Calculations on lead thiosilicate (P21/c) with r2SCAN yield an electron effective mass of 0.65 m_0.